Nb6AlSn (space group Pm-3, no. 200) by DFT-r2SCAN -> ΔHf -0.22 eV per atom
AgHg2InSe4 (space group Cm, no. 8) by HSEsol -> ΔHf -0.40 eV per atom